Crystal, System, Method, Bader charge of In (ground state) [e], "Bader charge of In (with the core hole, counting its charge) [e]", Adsorbate's gain of Bader electrons with the core hole (which overstates the charge transfer)
(101) face of alpha-cristobalite SiO2 carrying 4.9 hydroxyls per square nanometre as single silanols, "In atom (bonded to 3 Cl, and to O of the surface) of intact adsorbed InCl3, coverage 0.61 per nm²", r²SCAN on r²SCAN+rVV10 geometries, 1.69, 2.08, 0.11